First-principles data

compound, space group, method, remark, mixing enthalpy with respect to Amm2 Cs2Sn2Cl5I and Amm2 Cs2Sn2Br5I [meV per atom]
Sn2Cs2Br3Cl2I, Amm2, WC, doubtful: it includes the strain energy of another functional's geometry, 2.280
Sn2Cs2Br4ClI, Amm2, SCAN, doubtful: it includes the strain energy of another functional's geometry, -0.916